MACE-MPA-0 (machine-learned potential) run on TbYAl₄ (P6/mmm, no. 191), biaxially strained by -2.4% in the (112̄0) plane finished: strain energy Es = 13.41 meV/atom, direction-averaged in-plane stress σip (positive for tension) = -4.573 GPa
PET-MAD-S 1.6+D3(BJ) (machine-learned potential) run on β-gallium(II) sulfide, biaxially strained by +1.5% in the (0001) plane finished: strain energy Es = 4.379 meV/atom, direction-averaged in-plane stress σip (positive for tension) = 2.118 GPa
PET-MAD-S 1.6 (machine-learned potential) run on Tl2MgZnH6 (Fm-3m), +1.6% biaxial strain in the (110) plane finished: strain energy Es = 1.942 meV/atom, direction-averaged in-plane stress σip (positive for tension) = 1.512 GPa
PBE+D3(BJ) run on TiAsCl (P3m1), +3% biaxial strain in the (0001) plane finished: strain energy Es = 11.67 meV/atom, direction-averaged in-plane stress σip (positive for tension) = 3.340 GPa
DFT-r2SCAN run on ScAl₃C₃ (P6₃/mmc, no. 194), uniaxial strain ε = -1% along [0001] finished: strain energy Es = 1.247 meV/atom, uniaxial tensile stress (negative in compression) = -3.261 GPa
PET-MAD-S 1.6 (machine-learned potential) run on InGaO3 (R-3), -2.4% biaxial strain in the (0001) plane finished: strain energy Es = 16.70 meV/atom, direction-averaged in-plane stress σip (positive for tension) = -10.28 GPa
MACE-MPA-0 (machine-learned potential) run on InSb (Pmmn), +0.5% biaxial strain in the (100) plane finished: strain energy Es = 0.195 meV/atom, direction-averaged in-plane stress σip (positive for tension) = 0.219 GPa
DFT-PBE run on tetragonal SrTiO3 (I4/mcm), -2.4% biaxial strain in the (001) plane finished: strain energy Es = 14.24 meV/atom, direction-averaged in-plane stress σip (positive for tension) = -7.717 GPa
MACE-MPA-0+D3(BJ) (machine-learned potential) run on LaP₅ (lanthanum pentaphosphide) (P2₁/m, no. 11), biaxially strained by -1.5% in the (001) plane (remark: doubtful: it relaxed to a cell whose proportions differ from the given one's by over 8%) finished: strain energy Es = 3.965 meV/atom, direction-averaged in-plane stress σip (positive for tension) = -2.257 GPa
DFT (LDA) run on Sn₇Si (P3m1, no. 156), biaxially strained by +0.75% in the (0001) plane finished: strain energy Es = 1.252 meV/atom, direction-averaged in-plane stress σip (positive for tension) = 0.843 GPa
EAM (force field) run on TiWAl₆ (C2/m, no. 12), uniaxial strain ∥ [010]: +3%, transverse dimensions constant (remark: doubtful: it relaxed to a cell whose proportions differ from the given one's by over 8%) finished: strain energy Es = 3.892 meV/atom, uniaxial tensile stress (negative in compression) = 2.068 GPa
PET-OMAD-S (machine-learned potential) run on Ti2MoPtSi4 (Pm), +3% biaxial strain in the (001) plane finished: strain energy Es = 18.73 meV/atom, direction-averaged in-plane stress σip (positive for tension) = 5.884 GPa